Computed values

Task: estimate the r2SCAN result for Ni6PdAl (P4/mmm, tetragonal).
Answer: 3d orbital population per Ni atom (occupied states) 8.8, barycentre of the filled part of the Ni 3d band referenced to the Fermi energy -2.05 eV, 4d orbital population per Pd atom (occupied states) 9.3, barycentre of the filled part of the Pd 4d band referenced to the Fermi energy -3.62 eV, 3p orbital population per Al atom (occupied states) 2.5 and barycentre of the filled part of the Al 3p band referenced to the Fermi energy -4.34 eV

Task: estimate the r2SCAN result for Eu3Zn2Sb3O14 (R-3m, rhombohedral).
Answer: volume per atom 12.5 Å3/atom